When LaIrSi(110) surface (P213) (La-terminated, with LaIrSi beneath) is calculated with r²SCAN, the tensile surface stress averaged over directions is 0.8 N/m.

When Mg on Cu's site in Cu2HgSnS4 (I-42m) (in the growth that favours it most) is calculated with r2SCAN with HSE06 band edges, the formation energy with Fermi level at valence band top (charge +1) is 0.05 eV and the formation energy with Fermi level at valence band top (charge 0) is 0.74 eV.